At the LAK level, Zr5CuSn3 (P63/mcm) (r2SCAN structure) shows a ballistic-limit conductance per cross-sectional area, current crossing the (0001) plane of 0.530 ×10¹⁵ S/m², a ballistic-limit conductance per cross-sectional area, current crossing the (10-10) plane of 0.252 ×10¹⁵ S/m², a ballistic-limit conductance per cross-sectional area, current crossing the (11-20) plane of 0.251 ×10¹⁵ S/m² and a ballistic-limit conductance per cross-sectional area, current crossing the (10-11) plane of 0.455 ×10¹⁵ S/m².
At the r2SCAN + spin-orbit coupling level, Y3InC (Pm-3m) (r2SCAN structure) (remark: its Fermi surface is small, so slight doping could change this greatly) shows a ballistic-limit conductance per cross-sectional area, current crossing the (001) plane of 0.0265 ×10¹⁵ S/m², a ballistic-limit conductance per cross-sectional area, current crossing the (110) plane of 0.0243 ×10¹⁵ S/m² and a ballistic-limit conductance per cross-sectional area, current crossing the (111) plane of 0.0249 ×10¹⁵ S/m².
At the PBEsol level, Ca2MgPd2 (Immm) (remark: not checked against measurements) shows a ballistic-limit conductance per cross-sectional area, current crossing the (001) plane of 0.426 ×10¹⁵ S/m², a ballistic-limit conductance per cross-sectional area, current crossing the (100) plane of 0.538 ×10¹⁵ S/m², a ballistic-limit conductance per cross-sectional area, current crossing the (010) plane of 0.529 ×10¹⁵ S/m², a ballistic-limit conductance per cross-sectional area, current crossing the (110) plane of 0.553 ×10¹⁵ S/m², a ballistic-limit conductance per cross-sectional area, current crossing the (101) plane of 0.548 ×10¹⁵ S/m² and a ballistic-limit conductance per cross-sectional area, current crossing the (011) plane of 0.523 ×10¹⁵ S/m².
According to HSE06, Lu2Au (Pnma) (r2SCAN-relaxed structure, b < a < c) has a ballistic-limit conductance per cross-sectional area, current crossing the (111) plane of 0.222 ×10¹⁵ S/m².
According to RPBE, cubic zirconium monophosphide (remark: not checked against measurements) has a ballistic-limit conductance per cross-sectional area, current crossing the (001) plane of 0.683 ×10¹⁵ S/m², a ballistic-limit conductance per cross-sectional area, current crossing the (110) plane of 0.781 ×10¹⁵ S/m², a ballistic-limit conductance per cross-sectional area, current crossing the (111) plane of 0.827 ×10¹⁵ S/m² and a ⟨G/A⟩ in the ballistic limit, averaged over all plane normals of 0.776 ×10¹⁵ S/m².
According to TASK, RhZn (Pm-3m) (remark: not checked against measurements) has a ballistic-limit conductance per cross-sectional area, current crossing the (001) plane of 1.06 ×10¹⁵ S/m², a ballistic-limit conductance per cross-sectional area, current crossing the (110) plane of 1.01 ×10¹⁵ S/m², a ballistic-limit conductance per cross-sectional area, current crossing the (111) plane of 1.01 ×10¹⁵ S/m² and a ⟨G/A⟩ in the ballistic limit, averaged over all plane normals of 1.02 ×10¹⁵ S/m².
At the LAK level, NiSbSe (P213) (r2SCAN structure) shows a ballistic-limit conductance per cross-sectional area, current crossing the (001) plane of 0.332 ×10¹⁵ S/m², a ballistic-limit conductance per cross-sectional area, current crossing the (110) plane of 0.305 ×10¹⁵ S/m² and a ballistic-limit conductance per cross-sectional area, current crossing the (111) plane of 0.311 ×10¹⁵ S/m².
According to PBEsol, NbSn2 (Fddd) (relaxed using the r2SCAN functional, a the shortest axis and c the longest) has a ballistic-limit conductance per cross-sectional area, current crossing the (001) plane of 0.310 ×10¹⁵ S/m², a ballistic-limit conductance per cross-sectional area, current crossing the (100) plane of 0.344 ×10¹⁵ S/m², a ballistic-limit conductance per cross-sectional area, current crossing the (010) plane of 0.395 ×10¹⁵ S/m², a ballistic-limit conductance per cross-sectional area, current crossing the (110) plane of 0.367 ×10¹⁵ S/m², a ballistic-limit conductance per cross-sectional area, current crossing the (101) plane of 0.342 ×10¹⁵ S/m² and a ballistic-limit conductance per cross-sectional area, current crossing the (011) plane of 0.391 ×10¹⁵ S/m².
At the r2SCAN level, beta1-NiZn (P4/mmm) (r2SCAN structure) shows a ballistic-limit conductance per cross-sectional area, current crossing the (001) plane of 1.05 ×10¹⁵ S/m², a ballistic-limit conductance per cross-sectional area, current crossing the (100) plane of 0.682 ×10¹⁵ S/m², a ballistic-limit conductance per cross-sectional area, current crossing the (110) plane of 0.592 ×10¹⁵ S/m², a ballistic-limit conductance per cross-sectional area, current crossing the (101) plane of 0.781 ×10¹⁵ S/m² and a ballistic-limit conductance per cross-sectional area, current crossing the (111) plane of 0.731 ×10¹⁵ S/m².
At the TASK level, Al3Ni (Pnma) (remark: not checked against measurements) shows a ballistic-limit conductance per cross-sectional area, current crossing the (111) plane of 0.465 ×10¹⁵ S/m² and a ⟨G/A⟩ in the ballistic limit, averaged over all plane normals of 0.472 ×10¹⁵ S/m².
According to LAK, Lu4Ni13C4 (Cmmm) (crystal structure from r2SCAN, cell edges c, a, b in order of increasing length) has a ballistic-limit conductance per cross-sectional area, current crossing the (111) plane of 0.279 ×10¹⁵ S/m².
At the r2SCAN + spin-orbit coupling level, scandium digermanide (ScGe2) (Cmcm) (crystal structure from r2SCAN, cell edges c, a, b in order of increasing length) shows a ballistic-limit conductance per cross-sectional area, current crossing the (111) plane of 0.623 ×10¹⁵ S/m².
According to HSE06, SrPt2Cd4 (P4_2/mnm) (r2SCAN-relaxed structure) has a ballistic-limit conductance per cross-sectional area, current crossing the (001) plane of 0.542 ×10¹⁵ S/m², a ballistic-limit conductance per cross-sectional area, current crossing the (100) plane of 0.430 ×10¹⁵ S/m², a ballistic-limit conductance per cross-sectional area, current crossing the (110) plane of 0.456 ×10¹⁵ S/m², a ballistic-limit conductance per cross-sectional area, current crossing the (101) plane of 0.561 ×10¹⁵ S/m² and a ballistic-limit conductance per cross-sectional area, current crossing the (111) plane of 0.558 ×10¹⁵ S/m².
At the PBEsol level, CuCo2S4 (Fd-3m) (r2SCAN structure) shows a ballistic-limit conductance per cross-sectional area, current crossing the (001) plane of 0.337 ×10¹⁵ S/m², a ballistic-limit conductance per cross-sectional area, current crossing the (110) plane of 0.363 ×10¹⁵ S/m² and a ballistic-limit conductance per cross-sectional area, current crossing the (111) plane of 0.370 ×10¹⁵ S/m².
According to HSE06, Pt5GaP (P4/mmm) (r2SCAN-relaxed structure) (remark: the lattice has imaginary phonons at 295 K in one or more functionals) has a ballistic-limit conductance per cross-sectional area, current crossing the (001) plane of 0.189 ×10¹⁵ S/m², a ballistic-limit conductance per cross-sectional area, current crossing the (100) plane of 0.160 ×10¹⁵ S/m², a ballistic-limit conductance per cross-sectional area, current crossing the (110) plane of 0.161 ×10¹⁵ S/m², a ballistic-limit conductance per cross-sectional area, current crossing the (101) plane of 0.172 ×10¹⁵ S/m² and a ballistic-limit conductance per cross-sectional area, current crossing the (111) plane of 0.167 ×10¹⁵ S/m².
According to r2SCAN, BaNi2Al9 (P6/mmm) (r2SCAN-relaxed structure) has a ballistic-limit conductance per cross-sectional area, current crossing the (0001) plane of 0.432 ×10¹⁵ S/m², a ballistic-limit conductance per cross-sectional area, current crossing the (10-10) plane of 0.379 ×10¹⁵ S/m², a ballistic-limit conductance per cross-sectional area, current crossing the (11-20) plane of 0.380 ×10¹⁵ S/m² and a ballistic-limit conductance per cross-sectional area, current crossing the (10-11) plane of 0.425 ×10¹⁵ S/m².
At the PBEsol level, NaPd3O4 (Pm-3n) (r2SCAN-relaxed structure) shows a ballistic-limit conductance per cross-sectional area, current crossing the (001) plane of 0.350 ×10¹⁵ S/m², a ballistic-limit conductance per cross-sectional area, current crossing the (110) plane of 0.367 ×10¹⁵ S/m² and a ballistic-limit conductance per cross-sectional area, current crossing the (111) plane of 0.387 ×10¹⁵ S/m².
According to r2SCAN, ZrAu3 (Pmmn) (r2SCAN structure, axes a < c < b) has a ballistic-limit conductance per cross-sectional area, current crossing the (111) plane of 0.519 ×10¹⁵ S/m².
According to LAK, MoRhP (Pnma) (r2SCAN-relaxed structure, b < a < c) has a ballistic-limit conductance per cross-sectional area, current crossing the (001) plane of 0.181 ×10¹⁵ S/m², a ballistic-limit conductance per cross-sectional area, current crossing the (100) plane of 0.234 ×10¹⁵ S/m², a ballistic-limit conductance per cross-sectional area, current crossing the (010) plane of 0.345 ×10¹⁵ S/m², a ballistic-limit conductance per cross-sectional area, current crossing the (110) plane of 0.311 ×10¹⁵ S/m², a ballistic-limit conductance per cross-sectional area, current crossing the (101) plane of 0.221 ×10¹⁵ S/m² and a ballistic-limit conductance per cross-sectional area, current crossing the (011) plane of 0.315 ×10¹⁵ S/m².
According to r2SCAN + spin-orbit coupling, SrPtSb (P-6m2) (r2SCAN-relaxed structure) (remark: without dispersion, so weakly bound layers or chains may lie too far apart) has a ballistic-limit conductance per cross-sectional area, current crossing the (0001) plane of 0.255 ×10¹⁵ S/m², a ballistic-limit conductance per cross-sectional area, current crossing the (10-10) plane of 0.504 ×10¹⁵ S/m², a ballistic-limit conductance per cross-sectional area, current crossing the (11-20) plane of 0.524 ×10¹⁵ S/m² and a ballistic-limit conductance per cross-sectional area, current crossing the (10-11) plane of 0.451 ×10¹⁵ S/m².
According to r2SCAN + spin-orbit coupling, LaAl4 (I4/mmm) (r2SCAN-relaxed structure) has a ballistic-limit conductance per cross-sectional area, current crossing the (001) plane of 0.637 ×10¹⁵ S/m², a ballistic-limit conductance per cross-sectional area, current crossing the (100) plane of 0.521 ×10¹⁵ S/m², a ballistic-limit conductance per cross-sectional area, current crossing the (110) plane of 0.528 ×10¹⁵ S/m², a ballistic-limit conductance per cross-sectional area, current crossing the (101) plane of 0.531 ×10¹⁵ S/m² and a ballistic-limit conductance per cross-sectional area, current crossing the (111) plane of 0.533 ×10¹⁵ S/m².
At the r2SCAN + spin-orbit coupling level, TiIr (P4/mmm) (r2SCAN-relaxed structure) (remark: the lattice has imaginary phonons at 295 K in one or more functionals) shows a ballistic-limit conductance per cross-sectional area, current crossing the (001) plane of 1.18 ×10¹⁵ S/m², a ballistic-limit conductance per cross-sectional area, current crossing the (100) plane of 0.931 ×10¹⁵ S/m², a ballistic-limit conductance per cross-sectional area, current crossing the (110) plane of 0.947 ×10¹⁵ S/m², a ballistic-limit conductance per cross-sectional area, current crossing the (101) plane of 1.15 ×10¹⁵ S/m² and a ballistic-limit conductance per cross-sectional area, current crossing the (111) plane of 1.11 ×10¹⁵ S/m².
At the HSE06 level, TaOsTe4 (Pmn2_1) (relaxed using the r2SCAN functional, a the shortest axis and c the longest) (remark: without dispersion, so weakly bound layers or chains may lie too far apart) shows a ballistic-limit conductance per cross-sectional area, current crossing the (111) plane of 0.191 ×10¹⁵ S/m².
At the LAK level, naldrettite (Pd2Sb) (structure optimized with r2SCAN, axes chosen so that b > c > a) shows a ballistic-limit conductance per cross-sectional area, current crossing the (111) plane of 0.275 ×10¹⁵ S/m².